crystal	space group	system	method	remark	result
Ti2Ni2AlBi	I-42d	N on Bi's site	HSE06	further charges may be stable	(-/0) charge transition level above the VBM 0.32 eV; (-/0) charge transition level below the CBM 0.34 eV
Cl6 Os1 Tl2	No. 12	-	r2SCAN+rVV10	-	hole effective mass along the b axis 2.1 m₀; hole effective mass along the a axis 48 m₀
ordered GeTe0.8Se0.2	No. 12	electron transport	r2SCAN + spin-orbit coupling	The undoped crystal's own electrons and holes change the coefficient by 10 μV/K or more up to 10¹⁸ per cm³ at 300 K, up to 10¹⁹ at 600 K and up to 10²⁰ at 900 K, and the second set's often at heavier doping and lower temperature too. Those values, of which some even have their sign reversed, hang on the gap, and on giving electrons and holes the same relaxation time. r2SCAN usually makes a gap too narrow. HSE06 gives these bands a gap of 0.27 eV	Seebeck coefficient at 600 K and a carrier concentration of 1e+18 cm⁻³ 51 uV/K; Seebeck coefficient at 600 K and a carrier concentration of 1e+20 cm⁻³ -232 uV/K; Seebeck coefficient at 600 K and a carrier concentration of 1e+21 cm⁻³ -117 uV/K
Au1 Ba1 Ge2 In1	No. 107	-	r²SCAN	-	gold electric field gradient (Vzz) -1.80 ×10²¹ V/m²; gold electric field gradient (EFG) asymmetry parameter 0.00
Ba3 O6 Rh1	No. 12	-	r2SCAN + spin-orbit coupling	-	Rh orbital moment for magnetization along [0.25 1 −0.41] 0.009 μB; Rh orbital moment for magnetization along [−0.79 1 0.14] 0.009 μB
B1 Fe2 O12 P3	No. 176	-	r2SCAN + spin-orbit coupling	-	orbital moment of Fe for c-axis magnetisation 0.014 μB; Fe orbital moment for magnetization along the a axis 0.014 μB
Pd6Pt2Al	P42/mnm	-	r²SCAN	-	platinum electric field gradient (Vzz) -2.17 ×10²¹ V/m²; platinum electric field gradient (EFG) asymmetry parameter 0.78
F6 Ir1 Rb1 Tl1	No. 163	-	r²SCAN	-	iridium electric field gradient (Vzz) -44.8 ×10²¹ V/m²; iridium electric field gradient (EFG) asymmetry parameter 0.31; magnitude of the Ir quadrupole coupling constant 884 MHz; max. NQR freq. (Ir) 449 MHz